Crystal  System  Functional  Remark  Result
Al(CH3)ClF(ads) → Al(CH3)F(ads) + Cl(ads) on Al-terminated RuAl(100)  -  RPBE//rev-vdW-DF2  -  activation barrier from the adsorbed reactant 0.51 eV; energy of the transition state relative to the gas-phase reactant -1.05 eV
bare Ru(0001)  reaction MoO2Cl2 → MoO2Cl* + Cl* at a full inhibitor layer of butylphosphonic acid (bound by BuPO3H2 → PC4H10O3* + ½ H2; 5.7 per nm²), less one molecule per cell,, 1.57 nm² cell  optB88-vdW//r2SCAN+rVV10  not checked against measurements; from a constrained structure, not a true saddle; the reference layer relaxed to a lower form  transition-state energy (relative to the separated reactants) -1.80 eV; activation barrier (from the adsorbed state) 0.26 eV